Ca2ZnO2ClBr in I4mm by DFT (r2SCAN) => wavenumber of the lowest-lying optical phonon at the Brillouin zone centre (negative if imaginary) 84.06 cm-1, ε∞ (isotropic average) 3.622, n_avg (long-wavelength limit, mean over directions) 1.903, refractive index difference ne − no -0.002
Ca3PN3 in P4/mmm by RPA@r²SCAN => E_form -0.69 eV atom⁻¹
HfNbCSn in P63mc by MACE-MPA-0 (machine-learned potential) => E_form -0.65 eV atom⁻¹
BaGeO3 in R-3 by rigid-ion Morse (force field) => average volume per atom 14.0 Å³/atom